[r²SCAN] Bi1 O1 Y2 (No. 129), (211)-oriented surface: work function = 2.90 eV
[r²SCAN] Fe3 Ir3 Mn2 Pb2 Ti8 (No. 139): bulk modulus = 111 GPa
[r2SCAN+U] NiAl2O4 (Imma): density = 4.51 g/cm³, energy above competing phases = 20 meV/atom; vs measured: NiAl2O4 (cubic, Fd-3m): density 4.45 g/cm³ (theoretical density)
[r²SCAN] Ge2 Hf4 N3 (No. 164): bulk modulus = 186 GPa
[r2SCAN+D4] Bi1 I2 Li1 Se1 (No. 156): net magnetic moment = 0.00 μB/atom
[RPBE] Al1 Ni5 P1 (No. 123), slab: large (remark: +0.88 eV on another face): adsorption energy of C by RPBE = 1.99 eV
[r²SCAN] Ir6 O27 Pb10 (No. 160): formation energy = -1.08 eV/atom
[r²SCAN] Cu1 Mn1 Se2 (No. 122): shear modulus = 12 GPa, Young's modulus = 35 GPa